First-principles data

| crystal | space group | method | lowest optical phonon at the zone centre (negative if imaginary) [cm⁻¹] |
|---|---|---|---|
| tetragonal HfRu<sub>6</sub>Ta | P4/mmm, No. 123 | PET-OMAD-S (machine-learned potential) | 90.96 |